Calculated properties

Compound  Symmetry  Functional  Result
rhombohedral Ga1 Mo1 Nb1 O7  R3  r²SCAN  crystallographic density D$_{x}$ 3.22 g/cm³; energy above the convex hull of competing phases 33 meV/atom; cohesion energy 5.81 eV atom⁻¹
cubic C1 Ca1 Na2  Fm$\bar{3}$m  r2SCAN+rVV10  crystallographic density D$_{x}$ 2.41 g/cm³; cohesion energy 2.06 eV atom⁻¹